DFT results

Sc2TaNbO8 [Immm], (001) slab, 10.3 Å film by revPBE (remark: doubtful: it includes the strain energy of another functional's geometry) → surface energy 0.38 J/m²
La4HfZr3O14 [R-3m] by r²SCAN → hole mass (harmonic mean over directions) 0.888 m_e, shear modulus (Hill average) 90.59 GPa, Young's modulus (Hill average) 231.0 GPa, highest zone-centre vibration of the computed cell 748.1 cm⁻¹, energy of mixing from La2Zr2O7 and La2Hf2O7 in the Fd-3m structure 0.104 meV/atom, Poisson's ratio (Hill average) 0.275
bismuth(III) telluride [R-3m], sheet, 2 layers by DFT-LDA → ionization potential 5.19 eV [measured: Bi2Te3 (R-3m): ionisation energy = 5.3 eV (photoemission threshold)]
PdAu2 [I4/mmm], (001) slab, 18.1 Å film by GGA-PBE (remark: doubtful: the k-mesh, or the interpolation on it, may be too coarse) → density of states within about 0.2 eV of the Fermi level 0.417 states/eV per atom
Ta2NbC3 [P-3m1], (10-10) slab, 11.0 Å film by GGA-PBE → work function 4.20 eV
In3Ga3Al2N8 [P3m1], neutral gallium vacancy (site 3 of 3), 48-atom cell by GGA-PBEsol (remark: doubtful: the moment doesn't fit the electron count, so bands are partly filled on this k-mesh) → net spin moment of the cell 2.755 μB, largest spin moment on one atom 0.492 μB
PtPb [P63/mmc], (11-20) surface, 4.3 Å film by GGA-PBE → density of states within about 0.4 eV of the Fermi level 0.412 states/eV per atom
W2MoSi6 [C222] by GGA-PBE → lattice constant a 4.612 Å, lattice constant b 7.996 Å, lattice constant c 6.633 Å